Computed values

According to r2SCAN+rVV10, a surface N atom (bonded to 2 Si, and to O of the adsorbate; 0.3 Å below the adsorbate-free surface's top heavy atom) beside intact adsorbed O2 on bare (0001) face of beta-Si3N4 (coverage 0.67 per nm²) (remark: the surface is metastable, as it has a lower form; at best metastable, as a reacted form is lower) has a N-Si bond length (min) of 1.69 Å, a max. N-Si bond distance of 1.79 Å and an interatomic distance of the N-O bond (substrate to adsorbate) of 1.39 Å.